Calculated properties

formula	case	theory	remark	stable charge across the gap of In0.5Ga0.5As [e]
As dangling bond (backed by two Ga and one In) with added OH near the interface of Al2O3 on In0.5Ga0.5As(110)	0.6 Å into the In0.5Ga0.5As from interface 1, its upper (110) face against Al2O3	r2SCAN	one site in one model; shallow levels aren't counted; a lower structure may be missing; the passivant doesn't stay bonded at the defect; the defect moves or rebonds away from this site; its depth differs with its charge	-2